First-principles data

formula & case & functional & remark & result \\
\hline
a-SiO2 (4.1 F/nm²) & etch step (*O)SiF3 + COF2(g) → *OCOF + SiF4(g) (COF2 breaking the last Si-O back bond; once the site has reacted with 2 HF), reaction site: Si, initial bonds to F: 1.56, 1.57 and 1.57 Å, to O: 1.60 Å, bond broken: 1.60 Å, cell area: 1.45 nm² & transition-state theory on HSE06-D3(BJ)//r²SCAN+rVV10 & r2SCAN+rVV10 missed its lab check on barriers; one patch of a glass that a learned potential made; one site of one small amorphous model; the surface is metastable, as it has a lower form & decadic logarithm of the barrier-crossing frequency per vacant site in s⁻¹ from the gas at 1 Torr and 25 °C -40.0; decadic logarithm of the barrier-crossing frequency per vacant site in s⁻¹ from the gas at 1 Torr and 250 °C -23.1; decadic logarithm of the barrier-crossing frequency per vacant site in s⁻¹ from the gas at 1 Torr and 600 °C -13.9; log10 of the rate constant in s⁻¹ for reaction from the adsorbed state at 25 °C -33.5; log10 of the rate constant in s⁻¹ for reaction from the adsorbed state at 250 °C -14.8; log10 of the rate constant in s⁻¹ for reaction from the adsorbed state at 600 °C -4.9 \\
H-terminated Si(100)-(2×1) (one H per dimer atom) & etch step H2O2(g) → H2O (near the surface, with no covalent bond to it) + O (on the site's neighbour Si and a further Si), with the surface's Si-Si parted (the first reaction of H2O2 near the C-Si back bond of (*Si)2(*SiH)CH; C in place of the reacting Si atom), simulation box with 1.18 nm² in-plane area & transition-state theory on RPBE//r²SCAN+rVV10 & r2SCAN+rVV10 missed its lab check on barriers; another bond may react more easily & decadic logarithm of the barrier-crossing frequency per vacant site in s⁻¹ from the gas at 1 Torr and 25 °C -8.8; decadic logarithm of the barrier-crossing frequency per vacant site in s⁻¹ from the gas at 1 Torr and 250 °C -3.9; decadic logarithm of the barrier-crossing frequency per vacant site in s⁻¹ from the gas at 1 Torr and 600 °C -1.1 \\
β-Si3N4(0001) surface with 6.0 NH2 groups and 6.0 NH groups per nm² & etch step (*N)2(*NH)Ge(NH2) + HCl(g) → (*N)2(*NH)GeCl + NH3(g) (HCl replacing NH2; Ge in place of the reacting Si atom), simulation box with 1.50 nm² in-plane area & transition-state theory on HSE06-D3(BJ)//r²SCAN+rVV10 with a CCSD(T) cluster correction & r2SCAN+rVV10 missed its lab check on barriers; a higher saddle may lie on the way; the saddle covers only a later part of the step & decadic logarithm of the barrier-crossing frequency per vacant site in s⁻¹ from the gas at 1 Torr and 250 °C -4.0; decadic logarithm of the barrier-crossing frequency per vacant site in s⁻¹ from the gas at 1 Torr and 600 °C -1.3 \\
bare m-HfO2(-111) & reaction H2 → H* + H* (dissociative adsorption), simulation box cross-sectional area: 1.31 nm2 & transition-state theory on HSE06-D3(BJ)//r²SCAN+rVV10 & r2SCAN+rVV10 missed its lab check on barriers & log10 of the number of barrier crossings per second per free site from the gas at 1 Torr and 100 °C -3.9; log10 of the number of barrier crossings per second per free site from the gas at 1 Torr and 200 °C -2.4; log10 of the number of barrier crossings per second per free site from the gas at 1 Torr and 300 °C -1.4; log10 of the number of barrier crossings per second per free site from the gas at 1 Torr and 400 °C -0.7; log10 of the rate constant (s⁻¹) for reaction from the adsorbed state at 100 °C 2.3 \\
bilayer-stepped 4H-SiC(0001), otherwise H-saturated & reaction H(g) + CH3* → CH4(g) (abstraction by a radical) at a surface C atom at a step's edge, adjacent C-H group, surface supercell of 2.62 nm² & transition-state theory on HSE06-D3(BJ)//r²SCAN+rVV10 & r2SCAN+rVV10 missed its lab check on barriers & log10 of the number of barrier crossings per second per free site from the gas at 1 Torr, 1100 °C 1.5; log10 of the number of barrier crossings per second per free site from the gas at 1 Torr, 1350 °C 2.1; log10 of the number of barrier crossings per second per free site from the gas at 1 Torr, 1600 °C 2.5 \\
Ge(100)-(2×1), with one SH and one H on each dimer, and every SH on the same side of the row & etch step (*Ge)2(*GeH)Ge(SH) + HCl(g) → (*Ge)2GeCl(SH) + *GeH2 (HCl breaking the Ge-Ge dimer bond), at a site where one Ge atom starts bonded to S at 2.26, Ge at 2.45, Ge at 2.46, Ge at 2.50 Å, 1.28 nm² cell & transition-state theory on HSE06-D3(BJ)//r²SCAN+rVV10 & r2SCAN+rVV10 missed its lab check on barriers; a lower path may exist & common logarithm of the reaction frequency per free site in s⁻¹ at 25 °C, gas supplied at 1 Torr -16.0; common logarithm of the reaction frequency per free site in s⁻¹ at 250 °C, gas supplied at 1 Torr -7.9; common logarithm of the reaction frequency per free site in s⁻¹ at 600 °C, gas supplied at 1 Torr -3.4; log10 of the rate constant (s⁻¹) from the adsorbed state at 25 °C -11.4; log10 of the rate constant (s⁻¹) from the adsorbed state at 250 °C -1.0; log10 of the rate constant (s⁻¹) from the adsorbed state at 600 °C 4.5 \\
(111)A-oriented GaAs with a clean 2×2 surface & reaction PH3(g) → PH2* + H* (dissociative adsorption; PH2 goes to the Ga atom and H to the As atom) at two bonded surface atoms (bare Ga and bare As), slab model with a 1.66 nm² lateral cell & transition-state theory on RPBE//r²SCAN+rVV10 & r2SCAN+rVV10 missed its lab check on barriers & log10 of the number of barrier crossings per second per free site from the gas at 1 Torr, 400 °C -6.6; log10 of the number of barrier crossings per second per free site from the gas at 1 Torr, 550 °C -4.9; log10 of the number of barrier crossings per second per free site from the gas at 1 Torr, 700 °C -3.7 \\
clean AlN(000-1) with a 2×2 Al-adatom reconstruction & reaction NH2N(CH3)2(g) → NH2* + N(CH3)2* (dissociative adsorption; NH2 goes to the N rest atom and N(CH3)2 to the Al adatom) at an adatom and the nearest rest atom (bare Al and bare N), slab model with a 1.00 nm² lateral cell & transition-state theory on HSE06-D3(BJ)//r²SCAN+rVV10 & r2SCAN+rVV10 missed its lab check on barriers & log10 of the number of barrier crossings per second per free site from the gas at 1 Torr, 1100 °C 3.9; log10 of the number of barrier crossings per second per free site from the gas at 1 Torr, 1350 °C 3.6; log10 of the number of barrier crossings per second per free site from the gas at 1 Torr, 1600 °C 3.5; log10 of the rate constant in s⁻¹ from the adsorbed state at 1100 °C 6.8; log10 of the rate constant in s⁻¹ from the adsorbed state at 1350 °C 7.8; log10 of the rate constant in s⁻¹ from the adsorbed state at 1600 °C 8.5 \\